DFT results

- La₂Pd₂SnZn (Pmc2₁, orthorhombic): r2SCAN+SOC (remark: doubtful: it includes the strain energy of another functional's geometry) energy relative to the composition-weighted average of LaPdZn and LaPdSn in their Pnma forms 16.70 meV/atom